{"compound": "SrMg₃SnN₄", "space_group": "#8", "system": "under biaxial strain of +1.5% in the (001) plane", "method": "GGA-PBEsol", "volume per atom [A^3/atom]": 14.3}
{"compound": "Sc₃Zr₂TiCo₆", "space_group": "#65", "system": "under biaxial strain of -1.2% in the (001) plane", "method": "GGA-PBEsol", "min. optical phonon freq. at Γ (imag. as negative) [cm^-1]": 105.2}
{"compound": "Ti₂Sn₃S₄Se₆", "space_group": "#156", "method": "PBEsol+SOC", "calculated bandgap energy [eV]": 0.00}
{"compound": "NbAs2", "space_group": "C2/m", "system": "+3% biaxial strain in the (100) plane, other dimensions held", "method": "PET-OMat-S (machine-learned potential)", "strain energy per atom [meV per atom]": 24.82, "average in-plane stress (tensile positive) [GPa]": 6.676}
{"compound": "white phosphorus", "space_group": "#2", "system": "pressure: 1.5 GPa", "method": "r2SCAN+D3(BJ)-ATM", "calculated bandgap energy [eV]": 2.75, "lab value": "P (fibrous red phosphorus, P-1) at ambient pressure: band gap 1.9 eV"}
{"compound": "Zr₄AuGe", "space_group": "#97", "method": "OFR2", "volume per atom [A^3/atom]": 20.3}
{"compound": "Ca₃SeC₃", "space_group": "#65", "method": "vdW-DF-C09", "min. optical phonon freq. at Γ (imag. as negative) [cm^-1]": 25.58}
{"compound": "SrCaPt2Mg", "space_group": "Imm2", "method": "r²SCAN", "volume per atom [A^3/atom]": 23.3}